[r2SCAN meta-GGA] amorphous InGaZnO4 of low density (5.24 g/cm³), Zn atom (with a share of the trapped electrons; neighbours O at 2.01, 2.02 and 2.03 Å; nearest metal Zn at 2.56 Å; 1.86 Å from the defect) at an O vacancy holding one H (charge -1; as H on metal; the missing O was bonded to 1 In and 2 Zn; nearest metals In at 1.7 Å, Zn at 1.8 Å, Zn at 1.9 Å, Zn at 2.5 Å and Zn at 3.2 Å) (remark: not checked against measurements; a learned potential made the glass; metals trap two of the electrons, and in HSE06 such forms are almost never as stable as charge +1; without the cell's charged background, about 0.2 eV higher per unit of positive charge; with the core hole its sign may differ): initial-state Zn 1s binding-energy shift (relative to its element's mean in the defect-free film) = 0.80 eV, initial-state Zn 1s binding-energy shift (relative to the same atom without the defect) = 0.86 eV